DFT results

tetragonal aluminum tantalate (AlTaO₄) in I4₁md, #109 was studied in DFT-r2SCAN, where its closest Al–O contact distance equals 1.88 angstrom and its closest Ta–O contact distance equals 1.92 angstrom.
HoPdSn in P-62m was studied in DFT-r2SCAN, where its closest Pd–Sn contact distance equals 2.77 angstrom and its closest Ho–Pd contact distance equals 3.01 angstrom.
Within r2SCAN+rVV10, monoclinic C₁₄H₁₁Cl₂N in P2₁, #4 is found to have a closest C–H contact distance of 1.08 angstrom, a closest C–N contact distance of 1.28 angstrom, a distance between nearest carbon atoms of 1.38 angstrom and a closest C–Cl contact distance of 1.73 angstrom.
Within DFT-r2SCAN, hexagonal intermetallic LaPt₄Ga in P-6m2, #187 is found to have a closest Pt–Ga contact distance of 2.63 angstrom, a distance between nearest platinum atoms of 2.65 angstrom and a closest La–Ga contact distance of 3.20 angstrom.
Within DFT-r2SCAN, orthorhombic intermetallic NdNiGa₂ in Cmmm, #65 is found to have a closest Ni–Ga contact distance of 2.38 angstrom and a closest Nd–Ga contact distance of 3.17 angstrom.
Within DFT-r2SCAN, Y3RuSn2 in Pnma is found to have a closest Ru–Sn contact distance of 2.71 angstrom and a closest Y–Ru contact distance of 2.86 angstrom.
Within DFT-r2SCAN, NiRh5Ir6 in Immm is found to have a closest Ni–Ir contact distance of 2.67 angstrom, a closest Rh–Ir contact distance of 2.67 angstrom and a distance between nearest rhodium atoms of 2.68 angstrom.
TlBi2ScO6 in R3 was studied in DFT-r2SCAN, where its closest Sc–O contact distance equals 2.07 angstrom, its closest Tl–O contact distance equals 2.18 angstrom and its closest Bi–O contact distance equals 2.25 angstrom.
Within r2SCAN+U, Ra2La4CuPtO10 in Cmmm is found to have a closest Cu–O contact distance of 1.96 angstrom, a closest Pt–O contact distance of 2.01 angstrom, a closest La–O contact distance of 2.35 angstrom and a closest Ra–O contact distance of 2.97 angstrom.
K2Pu2Cl7 in Cmmm was studied in r2SCAN+U, where its closest Pu–Cl contact distance equals 2.86 angstrom and its closest K–Cl contact distance equals 3.04 angstrom.
monoclinic Rb₂CmO₃ in C2/m, #12 was studied in DFT-r2SCAN, where its dNN(Cm–O) equals 2.29 angstrom and its closest Rb–O contact distance equals 2.70 angstrom.
C16H24N2NiO14S2 in P-1 was studied in r2SCAN+rVV10, where its closest H–O contact distance equals 0.97 angstrom, its closest H–C contact distance equals 1.08 angstrom, its closest N–O contact distance equals 1.24 angstrom, its closest C–O contact distance equals 1.26 angstrom, its distance between nearest carbon atoms equals 1.37 angstrom and its closest C–S contact distance equals 1.73 angstrom.
rhombohedral potassium cerium iodide (K₂CeI₆) in R-3, #148 was studied in r2SCAN+rVV10, where its closest Ce–I contact distance equals 3.02 angstrom and its closest K–I contact distance equals 3.50 angstrom.
Within DFT-r2SCAN, monoclinic potassium zirconium fluoride (K₅Zr₂F₁₃) in C2/m, #12 is found to have a closest Zr–F contact distance of 2.05 angstrom and a closest K–F contact distance of 2.57 angstrom.
RaBe(PO4)F in Cc was studied in DFT-r2SCAN, where its closest P–O contact distance equals 1.52 angstrom, its closest Be–F contact distance equals 1.56 angstrom and its closest Ra–O contact distance equals 2.84 angstrom.
Within r2SCAN+rVV10, monoclinic rubidium promethium samarium telluride (Rb₂PmSmTe₄) in P2/m, #10 is found to have a closest Sm–Te contact distance of 3.15 angstrom, a closest Pm–Te contact distance of 3.17 angstrom and a closest Rb–Te contact distance of 3.62 angstrom.
Within DFT-r2SCAN, tetragonal Pd₆GeBi in P4/mmm, #123 is found to have a closest Pd–Ge contact distance of 2.72 angstrom, a distance between nearest palladium atoms of 2.72 angstrom and a closest Pd–Bi contact distance of 2.85 angstrom.
monoclinic Sr₂CmSbO₆ in P2₁/c, #14 was studied in DFT-r2SCAN, where its closest Sb–O contact distance equals 2.00 angstrom, its dNN(Cm–O) equals 2.31 angstrom and its closest Sr–O contact distance equals 2.52 angstrom.
orthorhombic barium platinum germanide (BaPt₂Ge) in Pnma, #62 was studied in DFT-r2SCAN, where its closest Pt–Ge contact distance equals 2.46 angstrom and its closest Ba–Pt contact distance equals 3.28 angstrom.
Within DFT-r2SCAN, tetragonal intermetallic MgFePd₆ in P4/mmm, #123 is found to have a closest Fe–Pd contact distance of 2.71 angstrom, a distance between nearest palladium atoms of 2.71 angstrom and a closest Mg–Pd contact distance of 2.76 angstrom.
monoclinic intermetallic V₅Ga₅Al₂ in C2/m, #12 was studied in DFT-r2SCAN, where its distance between nearest vanadium atoms equals 2.59 angstrom, its closest V–Ga contact distance equals 2.60 angstrom, its closest V–Al contact distance equals 2.62 angstrom and its closest Ga–Al contact distance equals 2.63 angstrom.
Within DFT-r2SCAN, monoclinic intermetallic Sr₂Ca₅ in C2/c, #15 is found to have a distance between nearest calcium atoms of 3.91 angstrom and a closest Sr–Ca contact distance of 4.03 angstrom.
Within DFT-r2SCAN, monoclinic yttrium iron germanide (Y₃Fe₄Ge₄) in C2/m, #12 is found to have a distance between nearest iron atoms of 2.42 angstrom, a closest Fe–Ge contact distance of 2.47 angstrom and a closest Y–Ge contact distance of 2.94 angstrom.
InNpO4 in Cmmm was studied in DFT-r2SCAN, where its closest Np–O contact distance equals 2.05 angstrom and its closest In–O contact distance equals 2.12 angstrom.